According to SevenNet-l3i5 (machine-learned potential), beta-zinc pyrophosphate has a max. Γ phonon freq. (computed cell) of 1067 cm-1.
According to r²SCAN+D3(BJ), monoclinic HfZrPt₂S₆Se₂ [Cm] has a max. Γ phonon freq. (computed cell) of 336.6 cm-1 and a mixing enthalpy with respect to P3m1 ZrPtS₃Se and P3m1 HfPtS₃Se of 0.167 meV/atom.
According to PBEsol, CsRbC2N2 [Pmm2] has a max. Γ phonon freq. (computed cell) of 2092 cm-1.
At the MACE-MPA-0+D3(BJ) (machine-learned potential) level, triclinic SeS₃ [P1] shows a max. Γ phonon freq. (computed cell) of 413.3 cm-1.
At the PET-OMat-S (machine-learned potential) level, Y2GaP [C2/m] shows a max. Γ phonon freq. (computed cell) of 302.1 cm-1.
According to HSE06, Cs2Pt3Se4 [Fmmm] has a max. Γ phonon freq. (computed cell) of 240.8 cm-1.
According to PBEsol, monoclinic AuLaO₂ [P2₁/m] has a max. Γ phonon freq. (computed cell) of 639.0 cm-1.
According to r2SCAN, monoclinic Hf₄Te₃Se [C2] has a max. Γ phonon freq. (computed cell) of 208.5 cm-1 and a mixing enthalpy with respect to I41md HfSe and I41md HfTe of 38.26 meV/atom.
At the BEEF-vdW level, tetragonal TaVPt₂Al₂ [P4̄m2] shows a max. Γ phonon freq. (computed cell) of 324.7 cm-1 and a mixing enthalpy with respect to F4̄3m TaPtAl and F4̄3m VPtAl of 12.80 meV/atom.
According to PBEsol, monoclinic LaCN₂Cl [P2₁/m] has a max. Γ phonon freq. (computed cell) of 2043 cm-1.
At the LDA level, orthorhombic FeGa₂ [Fddd] shows a max. Γ phonon freq. (computed cell) of 324.1 cm-1.
According to PBEsol, monoclinic ScB₃N₄ [Pm] has a max. Γ phonon freq. (computed cell) of 1202 cm-1.
At the PET-OMat-S (machine-learned potential) level, triclinic V₄AlZn₅ [P1] (remark: doubtful: the cells may differ in a second way, such as a distortion that only some of them made, so their differences needn't come from the stated change) shows a max. Γ phonon freq. (computed cell) of 308.0 cm-1.
According to PBEsol, Ba2TiSnO6 [Fm-3m] has a max. Γ phonon freq. (computed cell) of 746.6 cm-1.
At the HSE06+D3 level, orthorhombic Be₂SeS [Imma] shows a max. Γ phonon freq. (computed cell) of 692.5 cm-1 and a mixing enthalpy with respect to P4/nmm BeSe and P4/nmm BeS of 1.268 meV/atom.
According to r²SCAN+D3(BJ)-ATM, monoclinic Cs₂Rb₄OTe₂ [C2/m] has a max. Γ phonon freq. (computed cell) of 259.2 cm-1 and a mixing enthalpy with respect to P3̄m1 Cs₆OTe₂ and P3̄m1 Rb₆OTe₂ of 5.680 meV/atom.
At the HSE06 level, monoclinic Ca₄Al₃GaO₁₀ [C2/m] shows a max. Γ phonon freq. (computed cell) of 818.3 cm-1 and a mixing enthalpy with respect to Fmmm Ca₂Al₂O₅ and Fmmm Ca₂Ga₂O₅ of 6.063 meV/atom.
At the PBEsol level, monoclinic K₃BrCl₂F₆ [C2/m] shows a max. Γ phonon freq. (computed cell) of 467.3 cm-1 and a mixing enthalpy with respect to C2/m KClF₂ and C2/m KBrF₂ of 1.103 meV/atom.
At the r²SCAN+rVV10 level, monoclinic zinc thiogallate [C2/m] (lattice fixed to that of NiGa₂S₄) shows a max. Γ phonon freq. (computed cell) of 478.2 cm-1.
At the PBEsol level, kiddcreekite (Cu₆SnWS₈) shows a max. Γ phonon freq. (computed cell) of 435.5 cm-1, a polycrystalline Poisson's ratio ν (Hill average) of 0.333, a longitudinal acoustic velocity (polycrystalline average) of 4.438 km/s, a polycrystalline transverse sound velocity of 2.219 km/s and a Debye temperature (elastic) of 276.7 K.
At the PET-OMat-S (machine-learned potential) level, orthorhombic Pd₃InSn₂ [Cmmm] shows a max. Γ phonon freq. (computed cell) of 221.3 cm-1.
At the PET-MAD-S 1.6 (machine-learned potential) level, CdN6 [C2] shows a max. Γ phonon freq. (computed cell) of 2169 cm-1.
At the PBEsol level, triclinic KHBrI [P1] shows a max. Γ phonon freq. (computed cell) of 1554 cm-1.
At the r²SCAN+D3(BJ) level, H2InI3Br2 [P1] shows a max. Γ phonon freq. (computed cell) of 2086 cm-1 and a mixing enthalpy with respect to P1 H₂InI₅ and P1 H₂InBr₅ of 7.996 meV/atom.
According to r2SCAN, BeSe [P42/mnm] has a max. Γ phonon freq. (computed cell) of 566.2 cm-1.
According to PBEsol, β-SrBr2 [Fm-3m] has a max. Γ phonon freq. (computed cell) of 113.2 cm-1.
According to PBEsol, monoclinic Cd₃Hg₂Se₃Te₂ [Cm] has a max. Γ phonon freq. (computed cell) of 185.0 cm-1.
According to PET-OMAD-S (machine-learned potential), monoclinic HfZrGe₂ [Pm] has a max. Γ phonon freq. (computed cell) of 254.1 cm-1 and a mixing enthalpy with respect to Cmcm ZrGe and Cmcm HfGe of -0.612 meV/atom.
At the MACE-MPA-0 (machine-learned potential) level, monoclinic CaTaVO₆ [Cm] shows a max. Γ phonon freq. (computed cell) of 848.8 cm-1.
At the HSE06 level, triclinic SrAl₂Ga₂S₇ [P1̄] shows a max. Γ phonon freq. (computed cell) of 511.7 cm-1 and a mixing enthalpy with respect to C2/c SrGa₄S₇ and C2/c SrAl₄S₇ of 1.604 meV/atom.
According to r²SCAN+D3(BJ)-ATM, rhombohedral CsKNb₂O₆ [R3m] has a max. Γ phonon freq. (computed cell) of 860.5 cm-1.
At the Stillinger-Weber (force field) level, HgCd3Te4 [Pmm2] shows a max. Γ phonon freq. (computed cell) of 200.3 cm-1.